Q: What does HSEsol give for a ferrous niobate(010) slab in C2/m (film thickness 3.7 Å)?
A: The CBM depth below vacuum is 3.4 eV.

Task: estimate the MACE-MPA-0 (machine-learned potential) result for InAl₄BP₆ in Cm.
Answer: cell volume per atom 20 Å³ per atom

Task: estimate the DFT (PBEsol) result for Sb substituting for Cu in CuBC4N4 in P-43m (1 in 4) (remark: doubtful: the cell isn't fully relaxed).
Answer: energy of substitution 3.1 eV

Q: What does DFT-LDA give for Mg₃Au₂Zn₄ in C2/m?
A: The density of electronic states g(E) within roughly 0.4 eV on either side of the Fermi level is 0.304 states/eV per atom.

Q: What does DFT (PBEsol) give for the (110) surface of TaVW4 in P4/mmm (4.4 Å film)?
A: The work function φ is 4.7 eV.

Q: What does r2SCAN meta-GGA give for a SrY₃In₂(110) slab in Pmc2₁ (film thickness 4.7 Å)?
A: The work function φ is 3.2 eV.

Task: estimate the r2SCAN+D3(BJ)-ATM result for neutral Nb on the Mo site (site 1 of 3) in NbMo₇ in R-3m (32-atom supercell, Nb-rich conditions).
Answer: energy of formation -0.4 eV

Q: What does DFT-LDA give for Al4N3P in P3m1?
A: The density of electronic states g(E) within roughly 0.4 eV on either side of the Fermi level is 0.065 states/eV per atom.

Task: estimate the DFT-LDA result for Li on the Ga site in wurtzite gallium monophosphide (1-in-18 replacement) (remark: doubtful: it includes the strain energy of another functional's geometry).
Answer: energy of substitution 1.7 eV

Q: What does DFT (PBEsol) give for a ZrTiN(100) slab in Pmmn (film thickness 9.5 Å)?
A: The surface energy is 2.6 J/m^2.

Task: estimate the DFT (PBEsol) result for a SnCoGe(110) slab in F-43m (film thickness 6.2 Å).
Answer: work function φ 4.6 eV

Q: What does vdW-DF3-opt2 give for a (001)-oriented surface of baryte (barium sulphate) (film thickness 3.6 Å) (remark: doubtful: it includes the strain energy of another functional's geometry)?
A: The surface energy is 0.5 J/m^2.

Task: estimate the SCAN+rVV10 result for Au on the Cd site (site 1 of 2) in Cd₂HgSe₃ in R3 (1-in-8 replacement) (remark: doubtful).
Answer: total spin moment per cell 0.482 Bohr magnetons and maximum spin magnetic moment on a single atom 0.112 Bohr magnetons

Q: What does r2SCAN meta-GGA give for an InGa₂P₃(100) slab in C2 (film thickness 17.7 Å)?
A: The ionization potential is 5.4 eV.

Task: estimate the HSE03 result for a Cr substitutional in elemental manganese in Fm-3m (1-in-27 replacement).
Answer: density of electronic states g(E) within roughly 0.4 eV on either side of the Fermi level 0.781 states/eV per atom

Task: estimate the r2SCAN+rVV10 result for an isolated sheet of BiSb₂GaSe₆ in Cm (layer number N = 1) (remark: doubtful).
Answer: CBM depth below vacuum 5.0 eV